Relaxed structures from a DFT study of N on O's site near the interface of Al2O3 on GaN(0001)

They can include metastable forms and reference structures, such as a clean host or a free molecule. Learned potentials proposed many of the starting structures, and made any amorphous part.

A periodic cell (Al104Ga150H8N151O157, charge +5), relaxed in HSE06:
570
Lattice="11.037 11.47 0 -11.92 11.47 0 -0.3313 -0.3754 23.6772" pbc="T T T"
N 2.969 12.359 0
N 5.131 14.707 0
N 0.351 21.546 0.038
N 2.538 3.991 0.083
N -3.623 5.484 0.062
N -4.502 8.549 0.135
N 0.797 10.113 0.125
N -3.168 13.926 0.132
N 8.29 13.92 0.123
N 2.074 15.483 0.1
N -4.058 16.972 0.061
N 0.339 1.676 0.199
N -0.522 4.767 0.15
N 4.736 6.266 0.17
N 6.935 8.551 0.153
N -7.563 9.358 0.204
N 3.86 9.358 0.17
N -5.369 11.637 0.234
N 6.082 11.638 0.234
N -0.11 13.167 0.217
N -0.972 16.264 0.155
N 4.295 17.745 0.189
N 1.671 7.057 0.261
N -1.419 7.822 0.274
N -2.31 10.881 0.288
N 9.148 10.877 0.299
N 1.237 18.537 0.269
N -1.889 19.306 0.303
Ga -8.93 10.622 0.745
Ga -6.746 12.95 0.693
Ga 4.712 12.951 0.693
Ga -9.757 13.65 0.707
Ga 1.708 13.677 0.726
Ga -4.554 15.212 0.697
Ga 6.902 15.191 0.698
Ga -1.006 2.983 0.785
Ga 1.236 5.23 0.812
Ga -1.898 5.998 0.809
Ga -4.934 6.756 0.779
Ga 3.471 7.565 0.829
Ga -5.797 9.825 0.829
Ga 5.64 9.823 0.811
Ga 2.554 10.64 0.794
Ga -0.524 11.363 0.847
Ga -1.445 14.491 0.798
Ga -7.6 15.938 0.76
Ga 3.859 15.948 0.77
Ga 0.776 16.725 0.824
Ga -2.35 17.483 0.828
Ga -5.375 18.217 0.78
Ga 3.028 19.048 0.842
Ga -0.111 19.824 0.845
Ga -0.956 22.797 0.802
Ga 0.342 8.351 0.86
Ga -2.786 9.073 0.881
Ga 8.664 9.076 0.894
Ga -3.615 12.198 0.854
Ga 7.848 12.189 0.858
N 2.114 2.2 2.675
N -0.979 2.968 2.728
N 4.31 4.492 2.717
N -4.95 6.793 2.734
N 6.524 6.79 2.738
N -8.937 10.626 2.708
N 2.542 10.632 2.739
N -6.732 12.917 2.676
N 4.74 12.918 2.672
N 1.666 13.684 2.687
N -1.424 14.456 2.742
N -4.525 15.205 2.69
N 6.951 15.203 2.684
N 3.861 15.97 2.725
N -0.967 22.844 2.742
N 1.232 5.263 2.75
N -1.868 6.019 2.753
N 3.433 7.564 2.764
N 0.351 8.333 2.789
N -2.754 9.091 2.806
N 8.712 9.092 2.813
N -5.826 9.858 2.764
N 5.638 9.856 2.752
N -0.531 11.389 2.773
N -3.633 12.168 2.78
N 7.841 12.163 2.781
N 0.779 16.744 2.76
N -2.315 17.495 2.772
N 2.991 19.04 2.774
N -0.095 19.806 2.776
Ga -8.486 12.406 3.344
Ga 2.989 12.425 3.347
Ga -6.279 14.69 3.343
Ga 5.192 14.693 3.333
Ga 0.356 1.695 3.358
Ga 2.556 3.971 3.355
Ga -0.538 4.747 3.373
Ga -3.641 5.504 3.357
Ga 4.763 6.272 3.361
Ga 1.674 7.042 3.399
Ga -1.425 7.803 3.392
Ga -4.525 8.572 3.403
Ga 6.948 8.572 3.403
Ga -7.608 9.365 3.372
Ga 3.871 9.358 3.373
Ga 0.791 10.122 3.408
Ga -2.31 10.89 3.398
Ga 9.177 10.884 3.391
Ga -5.412 11.658 3.369
Ga 6.061 11.655 3.36
Ga -0.093 13.189 3.37
Ga -3.198 13.961 3.379
Ga 8.282 13.954 3.369
Ga 2.101 15.462 3.367
Ga -0.985 16.235 3.399
Ga -4.084 16.977 3.372
Ga 4.318 17.752 3.364
Ga 1.224 18.524 3.403
Ga -1.868 19.283 3.399
Ga 0.355 21.584 3.4
N 0.35 1.699 5.319
N 2.549 3.982 5.313
N -0.537 4.752 5.326
N -3.629 5.525 5.313
N 4.761 6.29 5.319
N -1.421 7.811 5.349
N -7.609 9.363 5.327
N 3.87 9.364 5.322
N -2.307 10.893 5.346
N 9.184 10.886 5.339
N -5.406 11.656 5.322
N 6.075 11.659 5.311
N -8.495 12.408 5.308
N 2.98 12.429 5.3
N -0.101 13.189 5.322
N -3.189 13.95 5.338
N 8.296 13.949 5.325
N -6.28 14.703 5.309
N 5.197 14.705 5.292
N 2.092 15.472 5.324
N -4.076 16.996 5.327
N 4.32 17.768 5.321
N 0.345 21.58 5.344
N 1.666 7.046 5.359
N -4.517 8.594 5.351
N 6.965 8.592 5.351
N 0.78 10.123 5.356
N -0.986 16.237 5.353
N 1.217 18.523 5.351
N -1.861 19.289 5.351
Ga 4.312 4.505 5.934
Ga -1.864 6.015 5.946
Ga -4.947 6.801 5.944
Ga -8.052 7.575 5.941
Ga 3.449 7.575 5.931
Ga -2.743 9.105 5.947
Ga 5.641 9.878 5.942
Ga 2.556 10.651 5.936
Ga 7.85 12.156 5.938
Ga -6.735 12.923 5.945
Ga 4.746 12.928 5.929
Ga 6.959 15.215 5.932
Ga 3.867 15.977 5.916
Ga -0.088 -0.084 5.973
Ga 2.109 2.205 5.965
Ga -0.971 2.969 5.959
Ga 1.226 5.241 5.952
Ga 6.53 6.803 5.953
Ga 0.341 8.334 5.956
Ga 8.745 9.102 5.969
Ga -5.849 9.878 5.957
Ga -8.935 10.629 5.968
Ga -0.545 11.417 5.96
Ga -3.645 12.165 5.959
Ga 1.658 13.692 5.96
Ga -1.424 14.456 5.974
Ga -4.519 15.22 5.959
Ga 0.774 16.745 5.987
Ga -2.316 17.51 5.972
Ga -0.101 19.802 5.987
N 2.104 2.212 7.934
N -0.962 2.972 7.927
N -4.076 3.755 7.888
N 4.304 4.528 7.897
N 1.221 5.234 7.925
N -1.856 6.012 7.918
N -4.928 6.82 7.906
N 6.537 6.83 7.912
N -8.058 7.577 7.895
N 3.451 7.592 7.895
N 0.342 8.34 7.946
N -2.721 9.113 7.909
N 8.765 9.111 7.93
N -5.846 9.89 7.92
N 5.639 9.895 7.895
N -8.944 10.624 7.925
N 2.553 10.667 7.889
N -11.993 11.376 7.932
N -0.541 11.429 7.922
N -3.646 12.154 7.923
N 7.859 12.153 7.895
N -6.746 12.931 7.9
N 4.735 12.933 7.88
N 1.648 13.696 7.921
N -1.422 14.455 7.939
N -4.516 15.229 7.919
N 3.861 15.985 7.865
N -2.326 17.515 7.931
N -0.099 19.797 7.948
N 0.761 16.748 7.966
Ga 1.692 7.02 8.428
Ga -2.748 2.469 8.493
Ga -3.626 5.522 8.531
Ga -6.721 6.302 8.452
Ga 4.782 6.306 8.492
Ga -1.449 7.794 8.486
Ga -4.5 8.629 8.492
Ga 6.984 8.635 8.502
Ga -7.617 9.356 8.529
Ga 3.873 9.402 8.493
Ga 0.799 10.172 8.48
Ga -2.299 10.906 8.54
Ga 6.08 11.688 8.509
Ga -3.193 13.939 8.533
Ga -6.292 14.713 8.501
Ga 5.185 14.712 8.476
Ga 2.113 15.471 8.529
Ga 0.345 1.674 8.569
Ga 2.569 3.979 8.57
Ga -0.543 4.745 8.579
Ga -10.691 10.094 8.604
Ga 9.198 10.901 8.56
Ga -5.423 11.684 8.562
Ga -8.498 12.398 8.551
Ga 2.98 12.446 8.551
Ga -0.101 13.2 8.594
Ga -1.03 16.245 8.578
Ga -4.083 17.017 8.564
Ga 1.227 18.541 8.566
Ga -1.856 19.279 8.582
N -2.756 2.49 10.426
N -6.697 6.311 10.378
N 1.689 7.021 10.397
N 7 8.703 10.445
N -6.3 14.735 10.439
N 5.175 14.721 10.415
N 0.327 1.646 10.541
N -3.622 5.533 10.531
N 4.775 6.351 10.468
N -1.406 7.77 10.514
N -4.444 8.669 10.45
N -7.606 9.343 10.482
N 3.849 9.419 10.468
N 0.805 10.137 10.463
N -2.265 10.905 10.51
N 9.227 10.931 10.53
N -5.465 11.725 10.54
N 6.062 11.733 10.457
N -8.527 12.381 10.509
N 2.948 12.455 10.518
N -3.195 13.93 10.476
N 2.132 15.476 10.499
N -4.132 17.033 10.546
N 2.595 3.979 10.567
N -0.553 4.746 10.605
N -10.671 10.042 10.593
N -0.104 13.189 10.599
N -1.073 16.249 10.565
N 1.244 18.52 10.561
N -1.851 19.256 10.552
Ga 0.386 8.326 10.689
Ga 3.434 7.618 10.873
Ga -4.109 3.717 11.02
Ga -4.967 6.854 10.96
Ga -2.666 9.139 11.046
Ga -5.836 9.903 11.04
Ga 5.646 9.957 11.031
Ga -4.536 15.203 11.035
Ga 3.916 16.027 11.02
Ga 0.757 16.716 10.999
Ga 2.085 2.174 11.134
Ga -1.013 2.909 11.078
Ga 4.383 4.559 11.102
Ga 1.254 5.26 11.134
Ga 6.525 6.932 11.089
Ga -7.996 7.555 11.082
Ga 8.793 9.155 11.077
Ga 7.842 12.184 11.111
Ga -6.826 13.017 11.142
Ga 4.722 12.977 11.106
Ga -1.884 6.01 11.209
Ga -8.908 10.597 11.167
Ga 2.536 10.683 11.155
Ga -0.515 11.385 11.159
Ga -3.664 12.164 11.175
Ga 1.664 13.737 11.216
Ga -1.482 14.444 11.152
Ga -11.968 11.32 11.275
Ga -2.405 17.53 11.27
Ga -0.1 19.733 11.253
O -4.906 7.274 12.75
H -3.599 12.007 12.71
H 7.838 12.273 12.669
O 1.603 8.438 12.841
O -4.611 14.773 12.842
O 6.791 14.786 12.849
O 0.626 16.566 12.84
O 1.409 5.467 12.898
O -7.62 7.345 12.887
O 3.501 7.471 12.882
O 6.533 7.587 12.853
O -6.059 9.819 12.872
O 5.335 10.176 12.854
O -7.33 13.602 12.915
O 4.266 16.096 12.871
O -6.925 16.317 12.937
O -2.792 20.551 12.923
O 1.744 1.966 12.981
O -1.193 2.664 12.976
O -2.214 8.89 13.018
O -0.247 10.971 13.002
O 2.521 10.972 13.038
O 4.472 13.122 12.975
O -8.767 10.752 13.075
O -11.653 10.855 13.132
O 1.357 13.989 13.088
O -1.591 14.522 13.092
O -2.947 17.707 13.137
O -2.303 6.249 13.243
O -0.183 19.437 13.215
Al -3.406 7.645 13.507
N 2.316 7.814 13.528
Al -2.855 2.65 13.732
Al 5.111 14.669 13.712
Al -3.737 19.276 13.668
Al -6.218 8.185 13.756
Al 4.161 11.244 13.808
Al -6.232 14.782 13.77
Al -0.035 15.158 13.786
Al 4.42 6.157 13.919
Al -7.187 10.685 13.932
Al 3.528 17.351 13.947
Al 0.346 2.763 13.982
Al 5.514 8.768 13.959
Al -0.979 9.757 14.014
Al -3.263 14.402 13.962
Al 0.39 17.916 13.951
Al -1.299 20.809 14.065
Al -10.168 11.21 14.179
Al -8.784 13.793 14.202
Al 1.164 11.347 14.256
Al 1.514 5.102 14.548
Al 2.243 14.013 14.645
O -0.344 4.463 14.688
Al -2.108 5.35 14.75
O -3.274 12.776 14.747
O -4.405 8.498 14.785
O 8.059 12.714 14.812
O -0.775 16.793 14.812
O 1.953 17.67 14.803
O 1.803 3.381 14.908
O 7.093 8.825 14.889
O 4.183 9.592 14.91
O -6.439 11.936 14.914
Al -2.619 17.29 14.911
O 3.146 5.746 14.981
O -6.343 6.711 14.983
O 5.22 7.237 14.98
O -7.121 9.277 14.994
O 3.552 15.192 14.986
O 0.138 1.351 15.112
O -2.693 3.768 15.088
O 0.582 9.714 15.095
O -7.535 14.808 15.078
O -2.296 19.161 15.127
O 5.032 11.944 15.15
O -8.978 12.253 15.196
O -0.09 12.277 15.222
O 2.529 12.325 15.193
O -5.078 14.424 15.177
O -2.918 15.564 15.206
O -10.746 9.903 15.302
O -2.098 10.291 15.269
O 9.513 10.324 15.261
O 6.01 14.414 15.284
Al 9.564 12.04 15.428
O 0.752 14.694 15.398
Al -1.84 12.047 15.455
O -3.897 5.85 15.649
Al -4.933 12.614 15.557
Al 6.491 12.644 15.717
O -4.451 17.46 15.667
Al -3.585 9.608 15.938
Al -4.978 7.194 16.065
Al 8.067 9.727 16.062
O 1.053 5.941 16.17
Al 6.576 7.448 16.178
Al -4.091 4.17 16.263
O -1.47 6.069 16.276
Al -4.446 15.728 16.317
Al -0.215 4.823 16.447
Al 2.667 6.399 16.534
O -4.293 11.052 16.532
Al -7.501 12.316 16.473
Al 4.004 9.181 16.59
Al 3.992 12.315 16.571
Al -0.674 16.523 16.62
Al 1.909 17.959 16.554
O 2.482 8.169 16.726
Al -7.407 9.101 16.691
O 7.263 11.131 16.675
Al 0.103 13.489 16.69
Al 3.902 15.465 16.732
O -8.95 8.237 16.807
Al 0.92 9.133 16.756
Al -7.581 15.321 16.768
Al 0.469 1.769 16.875
O -1.643 12.914 16.923
Al 0.55 20.709 16.924
O -3.464 8.182 16.964
O -2.243 17.335 16.981
O 0.252 17.916 16.961
Al -2.254 19.11 17.049
O -1.255 1.18 17.055
O 7.987 8.305 17.123
O -5.814 12.89 17.135
Al -1.957 7.407 17.268
O -6.126 7.964 17.303
O 5.251 8.074 17.349
O -0.744 8.707 17.329
O 5.645 12.901 17.326
O 3.329 13.874 17.258
O 0.047 3.413 17.422
O -7.501 10.73 17.414
O -8.155 13.768 17.403
O -6 15.951 17.364
O 5.495 15.967 17.412
O 2.798 16.711 17.427
O 3.86 10.732 17.47
O -0.558 15.03 17.545
O -1.133 20.427 17.46
O 3.292 5.127 17.559
O -2.817 3.881 17.705
O -3.441 15.328 17.801
Al -1.992 2.373 18.103
Al -4.82 11.842 18.057
O 1.056 12.9 18.098
Al -2.396 13.982 18.076
Al 6.653 11.839 18.19
O -10.519 12.719 18.208
O 1.378 9.845 18.393
O -9.895 9.858 18.532
O -3.464 12.649 18.749
Al -2.876 16.873 18.722
O -1.911 6.74 18.872
O 7.945 12.712 18.913
Al -2.472 5.042 19.039
Al -1.059 9.482 18.968
Al 2.806 13.815 18.963
O -2.206 18.763 19.022
Al -6.38 7.638 19.05
Al 4.997 7.699 19.092
O -2.733 10.032 19.236
O -5.547 10.747 19.219
Al 1.108 11.5 19.195
Al -8.448 13.785 19.152
Al -6.007 16.147 19.195
Al -1.677 20.728 19.191
O 1.617 6.564 19.317
O -7.708 8.78 19.35
O 8.63 10.14 19.314
O 5.829 10.753 19.284
O -0.628 11.144 19.266
Al -10.4 11.383 19.334
O 1.643 15.165 19.337
Al 5.374 16.056 19.256
Al 0.379 3.316 19.445
O 2.171 3.581 19.415
O -0.695 4.778 19.414
Al 2.939 5.263 19.404
O 3.605 8.789 19.395
Al -7.375 10.613 19.353
Al 4.019 10.627 19.381
Al -0.179 14.99 19.43
Al 2.472 16.786 19.402
O 4.204 17.459 19.439
O -0.933 2.14 19.512
O 4.647 6.021 19.463
O -1.241 16.475 19.455
O 1.238 18.11 19.47
O -1.092 22.425 19.463
Al 1.796 8.395 19.597
O -8.488 12.039 19.629
O 2.895 12.071 19.567
O -1.412 13.716 19.551
Al 9.378 11.909 19.718
Al -2.084 12.033 19.692
O 4.294 14.717 19.687
O -7.021 14.763 19.716
O -4.387 16.717 19.722
Al 1.524 19.897 19.671
O -4.024 5.002 19.824
Al -0.233 6.513 19.771
O -0.052 8.313 19.834
Al -4.303 9.654 19.824
Al -0.626 18.148 19.844
O -4.941 8.065 19.894
O 6.438 8.102 19.941
Al 7.082 9.677 19.884
O -0.298 19.963 20.118
O -10.295 11.168 21.191
O 1.095 11.217 21.152
O 0.543 3.536 21.348
O 3.019 5.134 21.302
O -7.46 10.58 21.318
O 3.871 10.594 21.307
O 0.074 15.126 21.326
O 2.584 16.602 21.314
O 1.88 8.649 21.415
O -2.598 12.075 21.411
O 8.847 12.075 21.44
O -5.165 13.543 21.372
O 6.26 13.578 21.373
O -0.728 6.234 21.5
O -9.4 8.638 21.475
O -8.47 13.744 21.514
O -2.501 3.831 21.572
O -4.138 9.702 21.586
O 7.225 9.748 21.641
O 2.922 13.746 21.57
Al -6.624 14.426 21.627
Al 4.759 14.403 21.623
O -2.966 15.339 21.606
O 5.306 16.22 21.591
O -6.112 16.258 21.576
O -1.158 17.794 21.574
O -3.434 6.873 21.704
O -6.623 7.633 21.725
O 4.759 7.655 21.728
O -1.35 9.26 21.748
Al -8.7 11.897 21.7
Al 2.681 11.936 21.728
Al -4.322 16.615 21.692
O -3.93 18.405 21.736
O -1.921 20.717 21.717
Al -3.923 5.076 21.759
Al 0.049 21.034 21.78
Al 2.254 3.611 21.879
Al -4.816 8.042 21.873
Al 6.587 8.07 21.904
Al 0.471 9.696 21.926
Al -3.561 13.609 21.933
Al 7.878 13.573 21.92
Al 1.769 15.122 21.898
Al -0.854 4.449 21.969
Al 4.462 5.897 21.986
Al -7.787 8.986 22.04
Al 3.551 8.976 21.991
Al -1.33 16.007 21.964
Al 4.008 17.37 22.011
Al -1.819 7.496 22.128
Al -2.662 10.456 22.154
Al 8.748 10.454 22.168
Al -2.318 18.994 22.16
H -0.014 1.282 22.858
H 1.334 6.707 22.921
H -5.671 11.244 22.892
H 5.792 11.241 22.893
H -0.471 12.772 22.876
H 0.906 18.186 22.928
N -8.806 11.978 23.656
N -6.648 14.334 23.668
